Compound  Space group  Theory  Absolute difference between the RPA and DFT formation energies [eV/atom]
PtSbS  No. 198  derived from our DFT code (r²SCAN) and from the RPA on formation and cohesion (on r²SCAN's orbitals)  0.031
corundum-type Ir2O3  -  derived from VASP (r²SCAN) and from the RPA on formation and cohesion (on r²SCAN's orbitals)  0.07
Ag8Se  No. 139  derived from our DFT code (r²SCAN) and from the RPA on formation and cohesion (on r²SCAN's orbitals)  0.00
Zr2ZnC  No. 63  derived from VASP (r²SCAN) and from the RPA on formation and cohesion (on r²SCAN's orbitals)  0.008
RhGe  Pnma  derived from VASP (r²SCAN) and from the RPA on formation and cohesion (on r²SCAN's orbitals)  0.031
Ba2Ta5O9  No. 123  derived from our DFT code (r²SCAN) and from the RPA on formation and cohesion (on r²SCAN's orbitals)  0.041
NaCl-type BaO  -  derived from our DFT code (r²SCAN) and from the RPA on formation and cohesion (on r²SCAN's orbitals)  0.05